[HSE06] GdPd2O4 in No. 88, neutral vacant oxygen site (Va_O), simulation box of 28 atoms: electronic DOS in a window of about ±0.4 eV centered on the Fermi energy = 0.065 states/eV per atom, spin polarization near the Fermi level = 5.73 %, total spin moment m_s of the cell = 28 μ_B, largest atomic spin magnetic moment = 6.944 μ_B
[r2SCAN] CaLaBi6 in No. 123, indium dopant on a bismuth site (In_Bi) (next to 8 Bi and 4 Ca), substitution level 1/24: electronic DOS in a window of about ±0.4 eV centered on the Fermi energy = 0.550 states/eV per atom
[BEEF-vdW] CaCu2O3 in No. 59, gold dopant on a copper site (Au_Cu), substitution level 1/16 (remark: doubtful: the cells may differ in a second way, such as a distortion that only some of them made, so their differences needn't come from the stated change): electronic DOS in a window of about ±0.4 eV centered on the Fermi energy = 0.268 states/eV per atom
[HISS] CaLa3Pt2 in No. 26, neutral lanthanum-on-calcium antisite defect (La_Ca), simulation box of 24 atoms: electronic DOS in a window of about ±0.4 eV centered on the Fermi energy = 0.756 states/eV per atom
[LDA] TaSn3Te4S2Se2 in No. 6: electronic DOS in a window of about ±0.4 eV centered on the Fermi energy = 0.352 states/eV per atom
[OFR2] Hf4NbC5 in C2/m, Ti substituting for Hf (site 1 of 2), 1 in 12: electronic DOS in a window of about ±0.4 eV centered on the Fermi energy = 0.213 states/eV per atom
[r2SCAN+rVV10] CrRh2Ni5 in Pbam: electronic DOS in a window of about ±0.4 eV centered on the Fermi energy = 1.391 states/eV per atom
[HISS] TiW2Mo4Al in R-3m: electronic DOS in a window of about ±0.4 eV centered on the Fermi energy = 0.623 states/eV per atom
[PBEsol] MgRhPdZn in No. 216: electronic DOS in a window of about ±0.4 eV centered on the Fermi energy = 0.308 states/eV per atom
[SG4] Sc2Cu3Ga in No. 166: electronic DOS in a window of about ±0.4 eV centered on the Fermi energy = 0.826 states/eV per atom
[HSE06] Sn2CdTeS2 in No. 63: electronic DOS in a window of about ±0.4 eV centered on the Fermi energy = 0.053 states/eV per atom
[SOGGA11] Co5Pt3Pd2 in P4/mmm, Fe substituting for Co (next to 4 Co and 8 Pt), 10% Fe: electronic DOS in a window of about ±0.4 eV centered on the Fermi energy = 1.226 states/eV per atom, spin polarization near the Fermi level = -58.86 %, total spin moment m_s of the cell = 22.66 μ_B, largest atomic spin magnetic moment = 2.907 μ_B
[LDA] Y4AlS3 in Cmmm, In substituting for Al, 1 in 4: electronic DOS in a window of about ±0.4 eV centered on the Fermi energy = 0.386 states/eV per atom
[HISS] PdNiGe in No. 129: electronic DOS in a window of about ±0.4 eV centered on the Fermi energy = 0.134 states/eV per atom
[r2SCAN] La2PtGe3 in Pmm2, Ba substituting for La (next to 10 Ge and 2 Pt), 1 in 8: electronic DOS in a window of about ±0.4 eV centered on the Fermi energy = 0.407 states/eV per atom
[HSE06] MgIrRhAl in F-43m, neutral Al-on-Rh antisite, 32-atom cell: electronic DOS in a window of about ±0.4 eV centered on the Fermi energy = 0.174 states/eV per atom
[r2SCAN] Mg2NiAg in No. 123, zinc dopant on a silver site (Zn_Ag), substitution level 1/8: electronic DOS in a window of about ±0.4 eV centered on the Fermi energy = 0.407 states/eV per atom
[PBEsol] Ba2Pt3ZnSi4 in No. 115, neutral zinc-on-platinum antisite defect (Zn_Pt) (5-fold site), simulation box of 30 atoms: electronic DOS in a window of about ±0.4 eV centered on the Fermi energy = 0.451 states/eV per atom
[r2SCAN+rVV10] TiTa2Fe3 in No. 123 (remark: doubtful): electronic DOS in a window of about ±0.4 eV centered on the Fermi energy = 0.653 states/eV per atom, spin polarization near the Fermi level = 42.48 %, largest atomic spin magnetic moment = 1.480 μ_B
[PBEsol] MoCoP in No. 62: electronic DOS in a window of about ±0.4 eV centered on the Fermi energy = 0.693 states/eV per atom
[r2SCAN+rVV10] V3WAl2C2 in No. 156, manganese dopant on a vanadium site (Mn_V) (site 3 of 3), substitution level 1/12: electronic DOS in a window of about ±0.4 eV centered on the Fermi energy = 0.531 states/eV per atom, spin polarization near the Fermi level = -1.83 %, largest atomic spin magnetic moment = 2.753 μ_B
[r2SCAN+SOC] Au2AgInSb in No. 156: electronic DOS in a window of about ±0.4 eV centered on the Fermi energy = 0.372 states/eV per atom
[HSE06] alpha-Ta2C in No. 164, nickel dopant on a tantalum site (Ni_Ta), substitution level 1/18: electronic DOS in a window of about ±0.4 eV centered on the Fermi energy = 0.224 states/eV per atom
[HSE06] Hf3Zr2TaN6 in P3m1, O substituting for N (site 5 of 6), 1 in 24: electronic DOS in a window of about ±0.4 eV centered on the Fermi energy = 0.227 states/eV per atom
[rev-vdW-DF2] Pt5Se8Te2 in No. 156, antimony dopant on a selenium site (Sb_Se) (site 5 of 8), substitution level 1/24: electronic DOS in a window of about ±0.4 eV centered on the Fermi energy = 0.316 states/eV per atom
[r2SCAN] Nb3N2 in No. 167: electronic DOS in a window of about ±0.4 eV centered on the Fermi energy = 0.428 states/eV per atom
[PBEsol] ZrWTi3C5 in No. 160, neutral tungsten-on-zirconium antisite defect (W_Zr), simulation box of 40 atoms: electronic DOS in a window of about ±0.4 eV centered on the Fermi energy = 0.298 states/eV per atom
[vdW-DF2] Y4SnSiS2 in No. 119: electronic DOS in a window of about ±0.4 eV centered on the Fermi energy = 0.257 states/eV per atom, energy relative to the composition-weighted average of Y2SiS and Y2SnS in their I41/amd forms = 19.61 meV atom⁻¹
[rMS-RPBEl] Co3Cu4 in No. 166, nickel dopant on a cobalt site (Ni_Co) (site 2 of 2), 16.7% Ni doping: electronic DOS in a window of about ±0.4 eV centered on the Fermi energy = 0.631 states/eV per atom, spin polarization near the Fermi level = -44.96 %, total spin moment m_s of the cell = 8.919 μ_B, largest atomic spin magnetic moment = 1.812 μ_B
[optB88-vdW] HfTa3C4 in No. 65, neutral tantalum-on-hafnium antisite defect (Ta_Hf), simulation box of 32 atoms: electronic DOS in a window of about ±0.4 eV centered on the Fermi energy = 0.304 states/eV per atom
[PBEsol] TaPt4Zn3 in No. 123: electronic DOS in a window of about ±0.4 eV centered on the Fermi energy = 0.333 states/eV per atom
[HSE06] YAl6 in No. 125, neutral native yttrium interstitial (Y_i), simulation box of 28 atoms: electronic DOS in a window of about ±0.4 eV centered on the Fermi energy = 0.319 states/eV per atom